Within r2SCAN+rVV10, HfZrBr4 (Pm) is found to have a formation energy of -1.42 eV/atom.
CoSbAs (Fdd2) was studied in DFT-PBE, where its formation energy equals -0.26 eV/atom.
Pb₂TeI₂ (R-3m) was studied in rev-vdW-DF2, where its formation energy equals -0.53 eV/atom.
BaAc2O4 (P63/mmc) was studied in DFT-r2SCAN, where its formation energy equals -3.33 eV/atom.
LaTa₈N (P4/nmm) was studied in DFT-r2SCAN, where its formation energy equals -0.26 eV/atom.
NdOs₂P₂ (I4/mmm) was studied in DFT-r2SCAN, where its formation energy equals -0.83 eV/atom.
AgCuRu2O6 (Immm) was studied in DFT-r2SCAN, where its formation energy equals -0.88 eV/atom.
Within r2SCAN+rVV10, SrZnBr₄ (I4₁/amd) is found to have a formation energy of -1.68 eV/atom.
Within r2SCAN+rVV10, CsMn₃FeAs₃ (Pmm2) is found to have a formation energy of -0.48 eV/atom.
Within DFT-r2SCAN, SrPd₂Hg (R-3m) is found to have a formation energy of -0.59 eV/atom.
Within r2SCAN+rVV10, Mn2CrF6 (P-1) is found to have a formation energy of -2.83 eV/atom.
Within DFT-PBE, CrN (P63/mmc) is found to have a formation energy of -0.51 eV/atom. In experiments on CrN (Fm-3m), the formation enthalpy is -29.8 kcal/mol, or -0.646 eV/atom (298 K).
Within DFT-r2SCAN, ScCrTe₆ (R-3) is found to have a formation energy of -0.43 eV/atom.
Within DFT-r2SCAN, LaNiAs (I41md) is found to have a formation energy of -1.17 eV/atom.
CaGa2Se4 (I-4) was studied in r2SCAN+D3, where its formation energy equals -1.13 eV/atom.
Within DFT-PBE, diarsenic trioxide (As₂O₃) (Fd-3m) is found to have a formation energy of -1.19 eV/atom. Experiment gives As2O3 (phase not stated) a formation enthalpy of -656.8 kJ/mol.